Computed values

PBE predicts that the (100) face of RhTe₂ (rhodium telluride) (Pnnm) (d_slab = 10.8 Å) (remark: doubtful: it includes the strain energy of another functional's geometry) has a surface energy γ of 0.80 J m-2.
MACE-MPA-0 (machine-learned potential) predicts that TiNbSi4 (F222) has a mean atomic volume of 14.5 Å^3/atom.
WC gives a (111)-oriented face-centered cubic Co surface (d_slab = 6.1 Å) (remark: doubtful: it includes the strain energy of another functional's geometry) a surface energy γ of 2.48 J m-2. As measured, Co (Fm-3m) has a mean surface energy of 2.282 J/m² (high temperature, near melting point).
MS2 gives a slab cut parallel to the (001) plane of GaAl₄ intermetallic (film thickness ~12 Å, {311}-oriented with respect to the parent cubic axes) (remark: doubtful) a N(E) within ~0.2 eV of E_F of 0.314 states/eV per atom.
PBE predicts that a neutral Si vacancy (5-fold site) in SrAuSi3 (I4mm) (25-atom cell, from the pure elements) (remark: doubtful) has an E_form of 1.28 eV.
rev-vdW-DF2 gives GeSb₂Se₂Te₂ (R3m) a modulus of rigidity (Hill average) of 24.08 GPa, a VRH Young's modulus of 59.85 GPa, an elastic tensor component C11 of 80.71 GPa, an elastic tensor component C12 of 22.04 GPa and an elastic tensor component C13 of 25.60 GPa.
PBEsol predicts that Sr₂HfTiO₆ (strontium hafnium titanium oxide) (I4/m) has a mean atomic volume of 12.6 Å^3/atom.
PBE predicts that TiInO3 (R3c) has a heat of formation of -2.13 eV atom⁻¹.
r2SCAN predicts that Cl_Se in ZnHgSSe (Pmm2) (1 out of 8) (remark: doubtful) has a ΔE_sub of 0.18 eV.
PBE+D3 predicts that a sheet of InGaSeTe (R3m) (3 layers) (remark: doubtful) has a conduction band minimum below the vacuum level of 3.78 eV.
PBEsol predicts that the (110) face of LiZn intermetallic (Pm3̄m) (d_slab = 4.3 Å) has a surface energy γ of 0.63 J m-2.
PBEsol gives the (110) face of Cs₂NaScI₆ (cesium sodium scandium iodide) (Fm3̄m) (d_slab = 16.8 Å) a conduction band minimum below the vacuum level of 3.61 eV.
PBEsol gives a (112̄0)-oriented B₃AlN₄ surface (P3m1) (d_slab = 6.7 Å) an avg. NN distance r_NN of 1.545 Å, a vertical distance between the film's topmost and bottommost nuclei of 6.094 Å and a separation of the closest pair of atoms of 1.411 Å.
PBEsol predicts that the (100) face of TaMo intermetallic (Cmmm) (d_slab = 6.4 Å) has a surface energy γ of 3.68 J m-2.
r2SCAN predicts that neutral Nᵢ in Y₃Au₄ intermetallic (R3̄) (in the gold-rich limit, using a cell of 28 atoms) has an E_form of -0.55 eV.
PET-OMat-S (machine-learned potential) gives SrCu₂S₂ (strontium copper sulfide) (I4/mmm) a mean atomic volume of 18.0 Å^3/atom.
r2SCAN predicts that the (112̄0) face of VTaC₂ (vanadium tantalum carbide) (R3̄m) (d_slab = 4.6 Å) has a N(E) within ~0.2 eV of E_F of 0.552 states/eV per atom.
r2SCAN predicts that Pd₂Pt₂GeSi₃ (Pm) (with -1.6% equibiaxial strain parallel to (001) in the ordered crystal's frame) has a N(E) within ~0.4 eV of E_F of 0.276 states/eV per atom.
MACE-MPA-0 (machine-learned potential) predicts that NiPdGeSi (Pmc2₁) has a modulus of rigidity (Hill average) of 57.82 GPa and a VRH Young's modulus of 151.2 GPa.
PBEsol gives neutral Ni_Si (next to 2 Ir, 4 Ni and 6 Si) in IrNiSi₂ (iridium nickel silicide) (Pmm2) (32 atoms/cell) an average outward relaxation of the first-neighbor shell around the defect of -0.016 Å and a largest displacement of a host atom of 0.151 Å.
PBE gives ZnSiN₂ (R3m) (remark: doubtful) a mean high-frequency relative permittivity of 6.301.
PBE gives neutral Vac_N (next to 4 Al and 2 Sc) in ScAl₃N₄ (scandium aluminum nitride) (Pm3̄m) (pure-element reservoirs, 32-atom supercell) an E_form of 4.01 eV.
r2SCAN+rVV10 gives Si substituting for Sb (site 5 of 5) in BiSb5Se3Te6 (P1) (1 in 10) a cell parameter a of 4.191 Å, a unit cell dimension b of 11.06 Å, a lattice parameter c of 11.25 Å, an average bond length at the dopant site (6 nearest neighbors) of 2.774 Å and a relative variation of the volume per atom of -1.908 %.
r2SCAN predicts that the (110) face of TiVC₂ (titanium vanadium carbide) (P4/mmm) (d_slab = 8.4 Å) has a theoretical band gap of 0.00 eV.